Computed values

We ran DFT-LDA on ordered Sc$_{0.5}$Al$_{0.5}$BN$_2$ (P1) (ordered P1 structure with 67% unlike-atom pairs) and found that its mean electron effective mass is 0.96 electron masses.
We ran GGA-PBE on K$_2$MoO$_4$ (Fd$\bar{3}$m) (remark: doubtful) and found that its mean electron effective mass is 4.36 electron masses.
When Pb$_3$S$_2$Te (I4/mmm) is calculated with r2SCAN+rVV10, the mean electron effective mass is 0.18 electron masses.
When BGaP$_2$ (P$\bar{4}$m2) is calculated with GGA-PBE, the mean electron effective mass is 0.35 electron masses.
When GaAlS3 (R-3) is calculated with DFT-LDA (remark: doubtful), the mean electron effective mass is 0.56 electron masses.
We ran GGA-PBE on ordered In$_{0.5}$Ga$_{0.5}$SnO$_3$ (R3) and found that its mean electron effective mass is 1.09 electron masses.
We ran GGA-PBE on BaSrHf2O6 (Fm-3m) and found that its mean electron effective mass is 0.47 electron masses.
When WMoO6 (Pmm2) (-1.2% biaxial strain in the (001) plane) is calculated with GGA-PBE (remark: doubtful: the gap is so narrow that the bands may be inverted), the mean electron effective mass is 0.23 electron masses.
We ran GGA-PBEsol on ordered LaGa$_{0.5}$Al$_{0.5}$O$_3$ (P4/mmm) and found that its mean electron effective mass is 0.53 electron masses.
We ran rSCAN on CdPbS$_2$ (P3m1) (in the PbCdSe$_2$ lattice) and found that its mean electron effective mass is 0.36 electron masses.
We ran r²SCAN on HgPb$_3$Se$_4$ (R$\bar{3}$m) and found that its mean electron effective mass is 0.21 electron masses.
We ran vdW-DF-cx on BaSrTi2O6 (P4/mmm) (+4.5% shear strain between [110] and [001]) (remark: doubtful: the result may have an error that comes from the set-up or the analysis) and found that its mean electron effective mass is 0.56 electron masses.
When rock-salt CsF (Fm-3m) (at 2 GPa) is calculated with DFT-LDA, the mean electron effective mass is 1.01 electron masses.
We ran r²SCAN on Ge$_2$Lu$_2$O$_5$ (P$\bar{3}$m1) (P = 8 GPa) and found that its mean electron effective mass is 0.38 electron masses.
When Al$_2$Ga$_3$InN$_6$ (P3m1) (ε$_{biax}$ = -2.4% in the (0001) plane) is calculated with GGA-PBE, the mean electron effective mass is 0.21 electron masses.
We ran GGA-PBEsol on Cs$_2$O$_3$Pb (Cmc2$_1$) (P = 4 GPa) and found that its mean electron effective mass is 0.45 electron masses.
When hexagonal K$_3$Sb (P = 4 GPa) is calculated with GLLB-SC, the mean electron effective mass is 0.28 electron masses.
We ran PBE+D3(BJ) on PbTiCl6 (R3) (remark: doubtful) and found that its mean electron effective mass is 5.77 electron masses.
When InGa2AlO6 (R3) is calculated with GGA-PBEsol, the mean electron effective mass is 0.24 electron masses.
When O$_5$SiW (Pm) (ε$_{biax}$ = +1% in the (001) plane) is calculated with GLLB-SC (remark: doubtful), the mean electron effective mass is 1.62 electron masses.
We ran GGA-PBEsol on O$_5$TaV (Pm) (P = 1.5 GPa) (remark: doubtful) and found that its mean electron effective mass is 1.16 electron masses.
We ran GLLB-SC on ordered Sn$_{0.25}$Ge$_{0.25}$Si$_{0.5}$O$_2$ (P1) and found that its mean electron effective mass is 0.76 electron masses.
We ran PW91 on Sr2HfTiO6 (I4/m) (remark: doubtful) and found that its mean electron effective mass is 0.77 electron masses.
When Ga2AlAs3 (Imm2) (+1% biaxial strain in the (001) plane) is calculated with revPBE, the mean electron effective mass is 0.06 electron masses.
When H$_4$K$_2$Na$_2$S$_3$Se (Cm) is calculated with DFT-LDA, the mean electron effective mass is 0.33 electron masses.
When N-melilite La$_2$N$_4$O$_3$Si$_3$ is calculated with GGA-PBE, the mean electron effective mass is 1.20 electron masses.
We ran GGA-PBEsol on ordered MgSn$_{0.5}$Ge$_{0.5}$O$_3$ (R3) and found that its mean electron effective mass is 0.29 electron masses.
We ran GGA-PBEsol on ordered Mg$_{0.5}$Cd$_{0.5}$SnO$_3$ (R3) (P = 2.5 GPa) and found that its mean electron effective mass is 0.23 electron masses.
When Nb$_2$O$_{10}$TaV (Cm) (P = 5 GPa) is calculated with GGA-PBEsol (remark: doubtful), the mean electron effective mass is 0.85 electron masses.
When K3LaBr6 (Fm-3m) is calculated with GGA-PBEsol, the mean electron effective mass is 0.45 electron masses.
When GeSi$_2$ (C2/c) (ε$_{biax}$ = -3.6% in the (001) plane) is calculated with GGA-PBE (remark: doubtful: the gap is so narrow that the bands may be inverted), the mean electron effective mass is 0.25 electron masses.
We ran r²SCAN on ordered Ge$_{0.0625}$Si$_{0.9375}$ (Amm2) (remark: doubtful) and found that its mean electron effective mass is 0.26 electron masses.